DFT results

We ran LDA on Cd2ZnBeSe4 in P-42m (remark: doubtful: it includes the strain energy of another functional's geometry) and found that its mixing enthalpy with respect to P-43m BeZn3Se4 and P-43m BeCd3Se4 is 11.26 meV atom⁻¹.